DFT results

According to SCAN, a (111)-oriented surface of antifluorite Li2Se (6.9 Å slab) has an electron affinity χ of 1.12 eV.

At the PBE+D3(BJ) level, a two-dimensional (2D) nanosheet of Zn2PBr (space group #156) (2 ML) (remark: doubtful) shows an electron affinity χ of 3.95 eV.

According to r2SCAN meta-GGA, a (100)-oriented surface of Al2GaP3 (space group #44) (7.7 Å slab) has an electron affinity χ of 4.29 eV.

At the PBE+D3(BJ) level, a two-dimensional (2D) nanosheet of In2SeS (space group #156) (4 ML) (remark: doubtful) shows an electron affinity χ of 4.62 eV.

According to WC, a (100)-oriented surface of orthorhombic MgGeN2 (space group #33) (8.2 Å slab) has an electron affinity χ of 3.20 eV.

At the BLYP level, a (11-20)-oriented surface of InAuTe2 (space group #160) (9.3 Å slab) shows an electron affinity χ of 4.08 eV.

At the GGA-PBE level, a (100)-oriented surface of GeZrO4 (space group #65) (9.9 Å slab) shows an electron affinity χ of 6.97 eV.

According to DFT-LDA, a two-dimensional (2D) nanosheet of H2NiO2 (space group #164) (4 ML) has an electron affinity χ of 1.38 eV.